Calculated properties

formula, space group, functional, remark, energy of mixing from BaAl2B2O7 and BaSc2B2O7 in the R32 structure [meV/atom]
BaScAlB2O7, R3, hybrid DFT (HSE06), doubtful: it includes the strain energy of another functional's geometry, 4.966